{"compound": "2-atom indium cluster supported on monolayer PtSe2 in the 1T phase", "system": "lowest-energy structure found, unreacted with the surface", "method": "DFT (PBEsol)", "remark": "the same calculation in r2SCAN+rVV10 missed its lab check", "binding energy per atom against isolated adatoms (positive if bound) [eV]": 0.02, "energy to detach one atom as an isolated adatom [eV]": 0.03, "binding energy per atom against free atoms (positive if bound) [eV]": 1.91}
{"compound": "m-hafnium oxide", "system": "sulfur–tungsten complex (SO–WHf), charge +1, spin 1/2, on the O site with 4 Hf at a mean 2.20 Å, about C1 symmetry, nucleus: S with 1 W at 2.27 Å and 3 Hf at 2.44 to 2.50 Å, part of the defect, 2.27 Å from the atom with the most spin", "method": "PBEsol on HSE06 geometries", "quadrupole coupling eQVzz/h of ³³S [MHz]": -8.28, "net spin on the atom (in its Voronoi cell) [electrons]": 0.045}
{"compound": "amorphous In-Ga-Zn-O (In:Ga:Zn = 3:1:1)", "system": "O atom (bonded to 3 In and 1 Zn; 3.16 Å from the defect) at interstitial H (charge +1; as a hydroxyl; nearest metals Zn at 2.4 Å, Zn at 2.4 Å, In at 2.7 Å, In at 2.9 Å and Ga at 3.0 Å)", "method": "r2SCAN meta-GGA", "remark": "not checked against measurements; a learned potential made the glass; without the cell's charged background, about 0.2 eV higher per unit of positive charge; with the core hole its sign may differ", "initial-state O 1s binding-energy shift (relative to its element's mean in the defect-free film) [eV]": 0.31, "initial-state O 1s binding-energy shift (relative to the same atom without the defect) [eV]": 0.05}
{"compound": "low-density a-InGaZnO4 (ρ = 4.75 g/cm³)", "system": "O atom (bonded to 1 Ga and 2 Zn; 2.69 Å from the defect) at an O vacancy with one H 4.3 Å away (charge +1; as H on metal; the missing O was bonded to 2 In and 1 Ga; the metals nearest to the vacant site are Ga at 1.9 Å, In at 2.4 Å, In at 2.9 Å, Zn at 3.3 Å and Zn at 4.0 Å)", "method": "HSE06 on r²SCAN geometries", "remark": "such values missed their lab check; a learned potential made the glass", "quadrupole coupling C_Q of ¹⁷O [MHz]": -4.30}
{"compound": "amorphous Ga2O3", "system": "O atom (bonded to 3 Ga; 2.92 Å from the defect) at an O vacancy (charge 0; the missing O was bonded to 3 Ga; nearest metals Ga at 1.5 Å, Ga at 1.6 Å, Ga at 2.1 Å, Ga at 3.2 Å and Ga at 3.4 Å)", "method": "r2SCAN meta-GGA", "remark": "not checked against measurements; a learned potential made the glass; with the core hole its sign may differ", "initial-state O 1s binding-energy shift (relative to its element's mean in the defect-free film) [eV]": -0.64, "initial-state O 1s binding-energy shift (relative to the same atom without the defect) [eV]": -0.21}
{"compound": "bare Ni(111)", "system": "ordered monolayer of the thiol C18H38S (R-SH → RS* + ½ H2, R = octadecyl), 3.85 molecules per nm², 1 per cell", "method": "rev-vdW-DF2", "remark": "this kind of calculation missed its lab check", "monolayer thickness (from the uncoated surface's top atom to the molecules', not counting H) [Å]": 17.2}
{"compound": "diffusion of the interstitial C along the coincidence interface of tetragonal WSi2(110) with Si-terminated 3C-SiC(111)", "system": "4:9 lattice match, 0.2° rotation, strains of -1.7% and -2.5% in SiC", "method": "DFT (PBEsol)", "remark": "the same calculation in r2SCAN missed its lab check; an idealized interface", "segregation energy from the same defect in bulk WSi2 (negative if bound) [eV]": -3.92}
{"compound": "intermediate of the gas-phase silylation Mo(N(CH3)2)4 + SiH2Cl2 → Mo(N(CH3)2)3(SiHCl2) + HN(CH3)2", "system": "singlet PES, new H–N bond alongside the initial Mo–N bond, without any other reacting bonds", "method": "ωB97X-D3(BJ)", "Mo-N distance (bond that the reaction breaks) [Å]": 2.21, "Mo-N Mayer bond order (bond that the reaction breaks)": 0.47, "H-Si distance (bond that the reaction breaks) [Å]": 2.74, "H-Si Mayer bond order (bond that the reaction breaks)": 0.00, "Mo-Si distance (bond that the reaction forms) [Å]": 3.82, "Mo-Si Mayer bond order (bond that the reaction forms)": 0.09}
{"compound": "amorphous In-Ga-Zn-O (In:Ga:Zn = 10:1:1)", "system": "O atom (bonded to 3 In and 1 Ga at 1.94 to 2.21 Å), quenched structure 6, no defects", "method": "HSE06 on r²SCAN geometries", "remark": "such values missed their lab check; a learned potential made the glass", "quadrupole coupling C_Q of ¹⁷O [MHz]": -2.10}
{"compound": "hydroxylated anatase TiO2(001) at a terminal OH coverage of 4.7 nm⁻²", "system": "surface Ti atom (bonded to 5 O, and to Cl of the adsorbate; 1.6 Å below the adsorbate-free surface's top heavy atom) beside intact adsorbed SiH2Cl2, coverage 0.78 × 10¹⁴ cm⁻²", "method": "PBEsol ΔSCF on r²SCAN+rVV10 geometries", "remark": "its lab check passed, but had no case like this; the real surface's full reconstruction is left out; partly dissociated, with a bond stretched by over 18%; its calibration, in a metal, may not carry over; less sure for a transition metal in a compound", "core-level Ti 2p3/2 binding energy (from the vacuum level of the adsorbate-free surface, calibrated to one measured line) [eV]": 462.96}
{"compound": "gaseous Zr(OMe)4(SMe2)", "system": "name: (dimethyl sulfide)tetramethoxozirconium", "method": "r²SCAN-D4//ωB97X-D3(BJ)", "remark": "not checked against measurements", "vertical ionization energy [eV]": 7.92, "adiabatic ionization energy [eV]": 7.56}
{"compound": "polar orthorhombic (Pca21) ZrO2 with Zn on 6.25% of the cation sites and Mo on 6.25% of the cation sites", "system": "stress-free, one quasi-random Zr28Zn2Mo2O64 cell, single domain, axis 1 the long one and 3 along the polarization as counted from fluorite", "method": "DFT (PBEsol)", "remark": "not checked against measurements", "elastic constant C44 [GPa]": 72, "elastic constant C55 [GPa]": 69, "elastic constant C66 [GPa]": 94}
{"compound": "Ni(Me-amd) adsorbed on Al-terminated NiAl(100)", "system": "Me-amd: N,N'-dimethylacetamidinate", "method": "rev-vdW-DF2", "shortest bond from adsorbate Ni to surface Al [Å]": 2.37, "shortest bond from adsorbate Ni to surface Ni [Å]": 2.72, "shortest bond from adsorbate N to surface Al [Å]": 1.95, "shortest bond from adsorbate C to surface Al [Å]": 2.16, "Ni-N bond length within the adsorbate [Å]": 2.04, "longest C-N bond length within the adsorbate [Å]": 1.52}
{"compound": "near-interfacial V_O defect with one H atom added, a-HfO2 on a-InGa3Zn2O8", "system": "d_int = 2.0 Å (in a-HfO2, from interface #1)", "method": "r2SCAN meta-GGA", "remark": "one site in one model; includes a wider rearrangement of the stack; a lower structure may be missing; the passivant doesn't stay bonded at the defect; its depth differs with its charge; not checked against measurements", "passivation reaction energy (negative if exothermic) exchanging atoms with H2 molecules (Fermi level at mid-gap of amorphous InGa3Zn2O8) [eV]": -1.48}
{"compound": "GaAl7N8", "space_group": "Cm", "system": "Gd on Ga's site, an ordered alloy, in the growth that favours it most, with chemical potentials relative to the elements of -2.37 eV for Gd and -0.03 eV for Ga", "method": "r²SCAN with HSE06 band edges + a polaron self-interaction correction", "remark": "not converged with the cell's size; the guest's 4f shell is frozen; not checked against measurements", "formation energy with Fermi level at valence band top (charge +1) [eV]": 1.88}
{"compound": "CH3OH on Br-precovered Mo(321) (6.3 Br/nm²)", "system": "simulation cell of 1.11 nm² in the surface plane", "method": "rev-vdW-DF2", "net Bader charge on the adsorbate [e]": -0.03, "work function change on adsorption [eV]": -0.40, "highest harmonic wavenumber of the adsorbate [cm-1]": 3077}
{"compound": "molybdenite (molybdenum disulfide)", "space_group": "P6_3/mmc, no. 194", "system": "oxygen–selenium complex (OS–SeS), 2H polytype, at the measured lattice, charge 0, C1 symmetry, local vibrational mode: the 2nd highest of 4", "method": "RPBE", "remark": "may lie within the host's longitudinal optical band", "harmonic wavenumber [cm-1]": 478}
{"compound": "amorphous Ga-Zn oxide (Ga:Zn = 2:1)", "system": "O atom (bonded to 3 Ga; 3.32 Å from the defect) at an O vacancy (charge +2; the missing O was bonded to 2 Ga and 2 Zn; nearest metals Ga at 2.2 Å, Zn at 2.4 Å, Ga at 2.4 Å, Zn at 2.7 Å and Zn at 2.8 Å)", "method": "r2SCAN meta-GGA", "remark": "not checked against measurements; a learned potential made the glass; without the cell's charged background, about 0.2 eV higher per unit of positive charge; with the core hole its sign may differ", "initial-state O 1s binding-energy shift (relative to its element's mean in the defect-free film) [eV]": -0.01, "initial-state O 1s binding-energy shift (relative to the same atom without the defect) [eV]": -0.05}
{"compound": "Si2N2O", "space_group": "Cmc21", "system": "N on O's site next to O on N's site, charge +1, spin 1/2, about C1 symmetry, nucleus: N with 3 Si at 1.71 to 1.73 Å, 2.76 Å from the atom with the most spin", "method": "DD-PBE0 on HSE06 geometries", "isotropic ¹⁴N hyperfine coupling a [MHz]": 1.67, "axial ¹⁴N hyperfine coupling b (A∥ = a + 2b) [MHz]": 1.78, "quadrupole coupling eQVzz/h of ¹⁴N [MHz]": -2.05, "net spin on the atom (in its Voronoi cell) [electrons]": 0.028}
{"compound": "amorphous In-Ga oxide (In:Ga = 2:1)", "system": "O atom (neighbours Ga at 1.97 Å (which has 4 O), Ga at 2.10 Å (5 O), In at 2.12 Å (6 O), In at 2.23 Å (7 O); 1.89 Å from the defect) at an O vacancy (charge +2; the missing O was bonded to 2 In and 1 Ga; nearest metals Ga at 2.0 Å, In at 2.3 Å, In at 2.5 Å, Ga at 2.7 Å and In at 3.0 Å)", "method": "HSE06 ΔSCF on r²SCAN geometries", "remark": "not checked against measurements; a learned potential made the glass; without the cell's charged background, about 0.2 eV higher per unit of positive charge", "core-level O 1s binding-energy shift (relative to its element's mean in the defect-free film) [eV]": 0.75}
{"compound": "hexagonal La2O3", "space_group": "P-3m1", "system": "Cr on La's site, net spin 1 μB at charge +2 and 2 μB at charge +1", "method": "DD-r²SCAN", "remark": "the host also self-traps holes; such values missed their lab check", "vertical emission energy if radiative (hole capture at charge +1) [eV]": 0.27, "vertical photoionization energy (hole release from charge +2) [eV]": 2.82}
{"compound": "wurtzite aluminum nitride", "space_group": "P6_3mc, no. 186", "system": "scandium–titanium complex (ScAl–TiAl), charge 0, spin 1/2, about Cs symmetry, nucleus: Sc with 4 N at 2.03 to 2.09 Å, part of the defect, 3.12 Å from the atom with the most spin", "method": "r²SCAN on HSE06 geometries", "net spin on the atom (in its Voronoi cell) [electrons]": 0.051}
{"compound": "hydroxylated m-ZrO2(-111) with 2.3 terminal OH, 2.3 bridging OH and 2.3 H2O per nm²", "system": "surface Zr atom (bonded to 6 O and H; 2.0 Å below the adsorbate-free surface's top heavy atom) beside the adsorbed product of the step O-H* + SiH3(NiPr2) → O-SiH3* + HNiPr2, coverage 0.75 × 10¹⁴ cm⁻²", "method": "r²SCAN+rVV10", "remark": "the product may have lower forms", "shortest bond length Zr-O [Å]": 2.03, "longest bond length Zr-O [Å]": 2.22, "bond length Zr-H [Å]": 2.30}
{"compound": "Ta2AlC", "space_group": "P6_3/mmc, no. 194", "system": "iron diffusion via vacancies, substitutional on the Al site, paired with V_Al", "method": "optB86b-vdW on r²SCAN geometries", "remark": "the same calculation in r2SCAN missed its lab check; diffusion in real samples may be far faster", "activation energy of diffusion with equilibrium vacancies (against bulk Al) [eV]": 3.81}
{"compound": "Lu–Lu pair (neutral atoms, isolated)", "system": "zero of energy at infinitely separated atoms, lowest electronic state obtained", "method": "scalar-relativistic LDA", "remark": "not checked against measurements", "interaction energy (1.5 Å apart) [eV]": 23.66, "interaction energy (1.6 Å apart) [eV]": 15.06, "interaction energy (1.8 Å apart) [eV]": 5.844, "interaction energy (2 Å apart) [eV]": 1.850, "interaction energy (2.2 Å apart) [eV]": 0.115, "interaction energy (2.4 Å apart) [eV]": -0.991}
{"compound": "ordered In0.25Al0.75As", "space_group": "P-43m, no. 215", "system": "iron interstitial defect (Fe_i), chemically ordered alloy, elemental reservoirs (Δμ_i = 0 for all species)", "method": "rev-vdW-DF2 with HSE06 band edges", "remark": "a lower state may be missing; not checked against measurements", "formation energy with Fermi level in mid gap [eV]": 2.51, "most stable charge with Fermi level in mid gap [e]": 1}
{"compound": "pristine palladium (111) substrate", "system": "surface Pd atom (bonded to 9 Pd, and to N of the adsorbate; 0.1 Å above the adsorbate-free surface's top heavy atom; one of 4 alike) beside the adsorbed product of the step N2H4 → NH2* + NH2* (N2H4 dissociates at its N-N bond), coverage 0.95 × 10¹⁴ cm⁻²", "method": "r²SCAN+rVV10", "remark": "the product may have lower forms", "shortest bond length Pd-Pd [Å]": 2.71, "longest bond length Pd-Pd [Å]": 2.86, "bond length Pd-N (to the adsorbate) [Å]": 2.05}
{"compound": "silanol-terminated alpha-cristobalite SiO2 (101) surface, 4.9 OH nm⁻², all single silanols", "system": "etch step (*O)2(*S)SiF + HF(g) + NH3(g) → (*O)(*S)SiF2 + *OH + NH3(g) (HF breaking the Si-O back bond, with NH3 as the proton's relay; S in place of one of the site's O neighbours), lateral cell area of 1.63 nm²", "method": "ωB97M-V//r²SCAN+rVV10", "remark": "not checked against measurements; a better way to the gas may need less; the product is barely a minimum", "desorption energy of the gaseous product [eV]": 0.49}
{"compound": "H-decorated B_Si near the (001) Si–Si3N4 interface", "system": "Si side of interface 1, d = 0.7 Å", "method": "HSE06 hybrid DFT", "remark": "one site in one model", "net spin moment (charge state +2) [μB]": 0.00}
{"compound": "TaBr5* → TaBr4* + Br* step on Si-terminated TaSi2(10-12) at a CH3 precoverage of 6.5 nm⁻²", "system": "simulation cell of 1.53 nm² in the surface plane", "method": "harmonic transition-state theory on RPBE//rev-vdW-DF2", "remark": "the saddle has no imaginary mode on a rigid slab; the surface itself rearranges; the layer rearranges into a higher form than its reference, and a lower one may exist; getting through the layer probably has a higher barrier; may be too fast, as any rise to the separated fragments isn't counted", "log10 of the reaction probability per collision from the gas (300 °C, if the layer doesn't block it)": -33.1}
{"compound": "the aqueous cleavage of the Si-C bond of Si(OH)3-CH2F (a cluster model of a low-k film, as made or after a plasma) by OH⁻", "system": "3 further explicit waters, etchant at 1 mol/L, associative path", "method": "LC-ωPBE-D3(BJ)/SMD//B3LYP-D4", "remark": "this method missed its lab check", "Gibbs energy barrier at 25 °C (largest rise from the reactants or any minimum reached first) [kJ/mol]": 113.8, "log10 of the Eyring rate per bond in s⁻¹ (25 °C, 1 mol/L of etchant)": -7.1}
{"compound": "4H-silicon carbide", "system": "nitrogen–nitrogen complex (N_C–N_i), k configuration on the C sublattice, M(q = +2) = 0 μ_B, M(q = +1) = 1 μ_B", "method": "r2SCAN meta-GGA", "remark": "the pair isn't bound at some charges; such barriers missed their lab check, and real ones can be far lower", "classical capture barrier from the configuration-coordinate curves (hole capture at charge +1) [eV]": 0.07, "Marcus capture barrier (hole capture at charge +1) [eV]": 0.07}